compound  symmetry  case  method  remark  result
Si8C7Ge  P3m1  -  SCAN  -  electronic density of states near the Fermi level (within about 0.4 eV) 0.099 states/eV per atom
TaSi3C4  P3m1  +3% uniaxial strain along [11-20]  DFT-r2SCAN  -  electronic density of states near the Fermi level (within about 0.4 eV) 0.130 states/eV per atom; ΔE vs. the undeformed cell 12.09 meV per atom; uniaxial stress σ (positive in tension) 11.37 GPa
monoclinic Ru3RhCo2Al6  Cm  -  TPSS  doubtful  electronic density of states near the Fermi level (within about 0.4 eV) 0.439 states/eV per atom
tetragonal CoGa3  P42/mnm  -  DFT-PBEsol  doubtful: the average over energy may be far from the value at the Fermi level itself, and can even change the other way  electronic density of states near the Fermi level (within about 0.4 eV) 0.344 states/eV per atom
orthorhombic RhIr3O8  Cmmm  strained +3.38% in shear between [001] and [010]  DFT-PBE  -  electronic density of states near the Fermi level (within about 0.4 eV) 0.492 states/eV per atom; ΔE vs. the undeformed cell 4.059 meV per atom; shear stress σ_s 3.542 GPa
monoclinic W2CoNiSi8  P2/m  -  DFT-PBEsol  -  electronic density of states near the Fermi level (within about 0.4 eV) 0.283 states/eV per atom
rhombohedral Mo6SnS8  R-3  +1.6% biaxial strain parallel to (10-10), zero out-of-plane strain  DFT-PBEsol  doubtful  electronic density of states near the Fermi level (within about 0.4 eV) 0.480 states/eV per atom
WRu2IrO8  Imm2  at 10 GPa  rSCAN  -  electronic density of states near the Fermi level (within about 0.4 eV) 0.358 states/eV per atom